Calculated properties

We ran HSE06 on r²SCAN+rVV10 geometries on Y-substituted wurtzite AlN (25% of all cation sites) with substitution limited to every second c-plane cation layer (Al36Y12N48 cell at zero stress, most favorable ferroelectric switching path found without constraints in 48 formula units) (remark: not checked against measurements) and found that its ΔEsw (switching barrier) is 58.3 meV per formula unit.

We ran r²SCAN ΔSCF on Ga_In-W_In in bixbyite In2O3 (charge +3, on the In site with 6 O at 2.13 to 2.23 Å, atom: O with 1 Ga at 2.05 Å, 1 W at 2.10 Å, 2 In at 2.30 to 2.35 Å and 1 O at 2.56 Å, 2.1 Å from the defect) (remark: such values missed their lab check) and found that its change in oxygen 1s binding energy from its perfect-crystal value is 1.41 eV, its O 1s initial-state CLS vs. defect-free bulk is 1.49 eV and its final-state relaxation contribution to the O 1s BE shift from the perfect-lattice value is -0.08 eV.

When an O atom (bonded to 1 Ga and 3 Zn; to 1 Ga and 2 Zn without the defect; 2.44 Å from the defect) at an O vacancy with one H 4.1 Å away (charge +1; as H on metal; the missing O was bonded to 2 Ga and 1 Zn; the metals nearest to the vacant site are Zn at 2.0 Å, Ga at 2.5 Å, Ga at 3.3 Å, In at 3.6 Å and In at 3.7 Å) in reduced-density amorphous InGaZnO4 (ρ = 4.75 g cm⁻³) is calculated with r2SCAN (remark: such values missed their lab check; a learned potential made the glass; includes a lasting rearrangement of the glass), the ¹⁷O quadrupolar coupling constant C_Q is 3.16 MHz and the quadrupolar asymmetry parameter ηQ is 0.64.

We ran HSE06 on Be_Ga-V_N in GaN (gallium nitride) (spin state with total moment 0 μB for defect charge +2 and 1 μB for defect charge +1) (remark: one charge is never the lowest (negative U)) and found that its (+2/+1) level relative to the valence band maximum is 1.14 eV and its (+2/+1) level's depth below the conduction band minimum is 2.07 eV.

When La on Hf's site next to Nb on Hf's site in monoclinic HfO2 (P21/c) (in its lowest form at each charge) is calculated with r2SCAN (remark: not checked against measurements), the (+1/0) level relative to the valence band maximum is 0.02 eV, the pressure coefficient of the (+1/0) transition level relative to the valence band maximum is 2 meV/GPa and the pressure coefficient of the (+1/0) transition level relative to the conduction band, as depth below the CBM is 3 meV/GPa.

When the band of the bend of OH bonded to Si (the lower in wavenumber of 2 such; one mode per cell) at the reacting site after the step O-H* + HfCl4 → O-HfCl3* + HCl on α-quartz SiO2(10-10) with 7.6 vicinal silanols per nm² (1.3 nm² cell) is calculated with PBEsol (remark: not checked against measurements; the product may have lower forms; rough, from few k-points), the sum of the two in-plane components of the infrared intensity per cell is 170 km/mol.

When NiSi growth by thermal ALD from nickel acetylacetonate, Ni(acac)2, followed by SiH2I2 on a NiSi(111) surface terminated by both Ni and Si (doses: 10 Pa for 2 s then 100 Pa for 10 s, with 5 s purges, acac: acetylacetonate) is calculated with a mean-field microkinetic model on RPBE//rev-vdW-DF2 (worse than guessing on published processes) (remark: this model missed its lab check; growth from the precursor alone may be false; the model has no sink for the precursor's carbon, so any that stays limits growth; some by-products' volatility is assumed; saturation is unsure, as dense layers rebuild the surface; no growth of NiSi; that may be false, as this functional puts deposition too far uphill), the net Ni atom uptake per ALD cycle at 300 °C is 0.0056 atoms/nm², the net Si atom uptake per ALD cycle at 300 °C is 0.0062 atoms/nm², the net Ni atom uptake per ALD cycle at 400 °C is 0.00 atoms/nm² and the net Si atom uptake per ALD cycle at 400 °C is 0.043 atoms/nm².

When substitutional vanadium on the Si site in zinc-blende Si0.5Ge0.5 (an ordered alloy, charge -1, spin 1, about Td symmetry, nucleus: Ge with 3 Si at 2.38 to 2.39 Å and 1 V at 2.47 Å, 2.47 Å from the atom with the most spin, mean of 4 alike) is calculated with DD-PBE0 on HSE06 geometries (remark: the isotropic part lacks core polarization), the isotropic component of the germanium-73 hyperfine tensor is 20.2 MHz and the b(⁷³Ge) (hyperfine tensor with A∥ = a + 2b) is 1.10 MHz.

When the WOF4 + H2O reaction WOF4(g) + 2 H2O(g) → W(s) + 3/2 O2(g) + 4 HF(g) is calculated with RPBE//rev-vdW-DF2 (remark: this method missed its lab check, putting depositions too far uphill), the reaction energy (electronic) is 9.16 eV, the ΔG at 200 °C with each gas at 1 bar is 7.43 eV, the ΔG at 300 °C with each gas at 1 bar is 7.10 eV and the ΔG at 400 °C with each gas at 1 bar is 6.77 eV.

When a surface Cu atom (bonded to 8 Cu, and to Si of the adsorbate; level with the adsorbate-free surface's top heavy atom; one of 2 alike) beside reacted Si2H6 (split into 2 × SiH3 (on Cu)) on bare Cu(100) (coverage 0.99 per nm²) is calculated with PBEsol ΔSCF on r²SCAN+rVV10 geometries (remark: its lab check passed, but had no case like this; other products may be lower), the Cu 2p3/2 core-level binding energy relative to EF (calibrated against one experimental peak) is 932.80 eV and the Cu 2p3/2 core-level shift with respect to the substrate line is -0.01 eV.

When an As dangling bond (backed by three Ga) near the interface of HfO2 on GaAs(110) (1.3 Å into the GaAs from interface 1, the upper (110) face of GaAs against HfO2, total charge +1, reaction: As-H + H on an anion → bare As + H2) is calculated with HSE06 + transition-state theory with a kT/h prefactor (remark: one path at one site in one model; an end point may not be fully relaxed; more than one step, with one saddle converged; HSE06 and r2SCAN have different tops; not checked against measurements), the log10 of the ZPE-corrected forward rate constant in s⁻¹ at 125 °C is -8.2 and the log10 of the ZPE-corrected forward rate constant in s⁻¹ at 400 °C is 0.7.

When one NH3 molecule in GeS2 with an amorphous structure is calculated with transition-state theory on r²SCAN on r²SCAN+rVV10 geometries (remark: not checked against measurements; a learned potential made the glass; may hold only below about 10^-7 Pa; uncertain by an order of magnitude or more; a real film may be far more permeable; in some cells one of the path's saddles is unconfirmed, so the barrier may be too low, or a lower path may be missing, or the barrier is only a lower bound for its path, or the top is approximate, as no saddle converged), the log10 P (P in mol m⁻¹ s⁻¹ Pa⁻¹, dilute gas, 25 °C, median of 5 cells) is -19.6.